Cl-terminated Si<sub>0.5</sub>Ge<sub>0.5</sub>(100)(2×1) (one Cl per dimer atom) vs. amorphous SiO<sub>2</sub> with 4.1 OH/nm², initial uptake of SiCl4 with no inhibitor, precursor partial pressure 10 Pa by transition-state theory on optB88-vdW//r2SCAN+rVV10 (no better than guessing on published processes) (remark: r2SCAN+rVV10 missed its lab check on sticking probabilities; first steps on ideal surfaces, not a film's selectivity; one patch of a glass that a learned potential made; the limits are for a further step that takes 1 s or no time; the reference surface relaxed to a lower form; the slab has a lower form; this approach missed its lab check on selectivity) → lower limit of log10 of the uptake rate on Cl-terminated SiGe over that on SiO2 (400 °C) -17.4, lower limit of log10 of the uptake rate on Cl-terminated SiGe over that on SiO2 (500 °C) -16.7, lower limit of log10 of the uptake rate on Cl-terminated SiGe over that on SiO2 (600 °C) -16.2, upper limit of log10 of the uptake rate on Cl-terminated SiGe over that on SiO2 (400 °C) -13.7, upper limit of log10 of the uptake rate on Cl-terminated SiGe over that on SiO2 (500 °C) -11.8, upper limit of log10 of the uptake rate on Cl-terminated SiGe over that on SiO2 (600 °C) -10.3